Simulation summary

When NaTbS2 in R-3m is calculated with HSE06 (remark: 4f levels left out), the calculated bandgap energy is 3.05 eV.